DFT results

A surface Cu atom (bonded to 8 Cu, and to Ti of the adsorbate; level with the adsorbate-free surface's top heavy atom; one of 3 alike) beside the adsorbed product of the step Ti(NMe2)4 → Ti(NMe2)3* + NMe2* on clean (100) surface of copper (surface concentration Γ = 0.99 nm⁻²) was studied in RPBE ΔSCF on r²SCAN+rVV10 geometries (remark: its lab check passed, but had no case like this; the product may have lower forms), where its core-level Cu 2p3/2 binding energy (from the Fermi level, calibrated to one measured line) equals 932.67 eV and its core-level Cu 2p3/2 binding-energy shift (relative to the substrate's own line) equals -0.14 eV.